Computed values

Si(001)-(2×1) surface terminated with hydrogen except at the reaction site, band of the bend of GeH bonded to Ge and two Si (2 modes per cell) at the reacting site after the step NH3(g) → NH2* + H* (at the two atoms of one dimer (bare Ge and bare Ge)), supercell cross-section 2.4 nm² by PBEsol (remark: not checked against measurements; the product may have lower forms) → infrared intensity (per cell, field normal to the surface) 15 km/mol
amorphous SiO2 surface with 4.1 OH groups per nm², band of the symmetric C-H stretch of CH3 bonded to N (2 modes per cell) at the reacting site after the step O-H* + O-Hf(NEtMe)3* → (O)2Hf(NEtMe)2* + HNEtMe (earlier: Hf(NEtMe)4 binds at O-H and loses NEtMe as HNEtMe), supercell cross-section 1.5 nm² by r²SCAN+rVV10 (remark: not checked against measurements; one small patch, and a learned potential made the glass; the product may have lower forms) → infrared intensity (per cell, field normal to the surface) 1.9 km/mol